Q: What does r²SCAN+rVV10 give for Ge-alloyed polar Pca2₁ ZrO2 with Ge on 6.25% of cation sites (film constrained in plane to the (111) net of the polar phase, biaxially strained by +2%, own lowest-energy orientation, alloy modeled by one Zr30Ge2O64 SQS) (remark: not checked against measurements; the polar phase is strongly distorted; the best-oriented polar phase is strongly distorted)?
A: The energy relative to the polar orthorhombic Pca2_1 film is 0.0 meV per formula unit.

Q: What does transition-state theory on optB88-vdW//r²SCAN+rVV10 (no better than guessing on published processes) give for the initial uptake of (ethylcyclopentadienyl)(pyrrolyl)ruthenium with no inhibitor on clean Mo(110) vs. amorphous SiO2 with 4.1 OH/nm² (P_prec = 10 Pa) (remark: r2SCAN+rVV10 missed its lab check on sticking probabilities; first steps on ideal surfaces, not a film's selectivity; one patch of a glass that a learned potential made; the slab has a lower form; this approach missed its lab check on selectivity; uptake on Mo(110) may be too high; uptake on SiO2 is rough)?
A: The log10(R_Mo(110)/R_SiO2) for uptake at 150 °C is 0.0 and the log10(R_Mo(110)/R_SiO2) for uptake at 350 °C is 2.1.

Q: What does r²SCAN+rVV10 give for the reaction Mo(cht)(CO)3 → Mo(cht)(CO)2* + CO (Mo(cht)(CO)3 = tricarbonyl(cycloheptatriene)molybdenum) at a full inhibitor layer of bis(dimethylamino)dimethylsilane (bound by SiMe2(NMe2)2 + H* → SiC4H12N* + C2H7N; 2.1 per nm²) on amorphous SiO2 surface with an OH density of 4.1 nm⁻² (1.45 nm² supercell) (remark: an unconfirmed saddle; one patch of a glass that a learned potential made; other bonds change too; the slab has a lower form)?
A: The interatomic distance between the reacting molybdenum and oxygen atoms at the transition state is 2.49 Å and the interatomic distance between the reacting molybdenum and carbon atoms at the transition state is 2.69 Å.

Q: What does HSE06 on r²SCAN geometries give for a Ga atom (bonded to 4 O; 3.09 Å from the defect) at interstitial H (charge -1; as H on metal; nearest metals Ga at 1.5 Å, Ga at 2.8 Å, Zn at 3.0 Å, Ga at 3.1 Å and Zn at 3.7 Å) in InGaZnO4 in a low-density amorphous state at 5.24 g/cm³ (remark: such values missed their lab check; a learned potential made the glass; usually not the lowest form at this charge)?
A: The ⁷¹Ga quadrupole coupling constant (C_Q) is -14.7 MHz.

Task: estimate the HISS result for interstitial oxygen in amorphous indium gallium zinc oxide (In:Ga:Zn = 5:1:3) (at a site where it rests at charge 0 as a peroxide ion, with O bonded to Zn at 2.02 Å, Zn at 2.03 Å, In at 2.40 Å, and O bonded to In at 2.13 Å, In at 2.14 Å) (remark: a learned potential made the glass; not checked against measurements, and a related check on crystals missed; a single hole may be bound too weakly; one site in one model; includes a lasting rearrangement of the glass).
Answer: (0/1-) acceptor level below the conduction band 0.64 eV, (1-/2-) double acceptor level below the conduction band 1.75 eV, (0/1-) acceptor level above the valence band 2.32 eV and (1-/2-) double acceptor level above the valence band 1.21 eV

Q: What does r²SCAN-D4//ωB97X-D3(BJ) give for the gas-phase dissociative ionization e⁻ + GaMe(OSiH3) → Ga(OSiH3) + CH3⁺ + 2 e⁻ (remark: not checked against measurements)?
A: The thermochemical threshold Eth(0 K) is 10.95 eV.

Q: What does optB88-vdW//rev-vdW-DF2 give for the decomposition of chemisorbed or physisorbed CH3CH2CH2 to surface-bound CH3CHCH2 and H on N/Ti-terminated TiN(100) (remark: the same calculation in rev-vdW-DF2 missed its lab check)?
A: The activation energy from the adsorbed reactant is 1.08 eV.

Q: What does HSE06 ΔSCF on r²SCAN geometries give for amorphous indium gallium zinc oxide with an atomic ratio of In:Ga:Zn = 4:1:1 (in the absence of defects) (remark: such values missed their lab check; a learned potential made the glass)?
A: The change in the mean binding-energy difference O 1s less Ga 2p (relative to crystalline β-Ga2O3, mean over 4 quenched samples) is -0.41 eV, the change in the mean binding-energy difference O 1s less Ga 2p (relative to crystalline β-Ga2O3, lowest of 4 quenched samples) is -0.50 eV, the change in the mean binding-energy difference O 1s less Ga 2p (relative to crystalline β-Ga2O3, highest of 4 quenched samples) is -0.31 eV, the sample-to-sample variation (1σ) of the shift in the average O 1s minus Ga 2p binding-energy separation for 4 quenched samples is 0.08 eV, the change in the mean binding-energy difference O 1s less In 3d (relative to crystalline In2O3, mean over 4 quenched samples) is -0.01 eV and the change in the mean binding-energy difference O 1s less In 3d (relative to crystalline In2O3, lowest of 4 quenched samples) is -0.09 eV.

Q: What does LAK ΔSCF on r²SCAN geometries give for a Ga atom (neighbours O at 1.84, 1.85 and 1.85 Å; H at 1.61 Å; nearest metal Ga at 3.02 Å; 1.61 Å from the defect) at an O vacancy holding two H (charge 0; as two H on metals; the missing O was bonded to 2 In and 1 Ga; nearest metals Ga at 1.9 Å, In at 2.1 Å, In at 2.2 Å, Ga at 3.6 Å and In at 3.7 Å) in a-In-Ga-O (cation ratio In:Ga = 1:1) (remark: not checked against measurements; a learned potential made the glass)?
A: The Ga 2p core-level binding energy shift relative to the Ga average in the defect-free film is -0.01 eV.

Q: What does r²SCAN+rVV10 give for wurtzite AlN with Nd on 16.7% of the cation sites (stress-free, one quasi-random Al40Nd8N48 cell, single domain)?
A: The clamped-ion term e33^(0) is -0.60 C m⁻², the ionic contribution to the piezoelectric coefficient e33 is 1.91 C m⁻² and the elastic stiffness coefficient C33, clamped-ion contribution is 408 GPa.

Q: What does HSE06 hybrid DFT give for B on O's site in Dy2O3 [Ia-3] (remark: a charge may not be stable; a further charge may be stable)?
A: The lowest stable charge state is -3 e.

Task: estimate the r²SCAN+rVV10 on rescaled rev-vdW-DF2 geometries result for I in place of one Nb atom 4.1 Å below the Si-terminated NbSi2(10-12) surface (I relaxes off the site) (remark: the same calculation in rev-vdW-DF2 missed its lab check on pure metals; a host atom moved far off its site).
Answer: energy to replace one niobium atom with iodine, referred to gaseous HI less half a molecule of H2 and to solid niobium 6.58 eV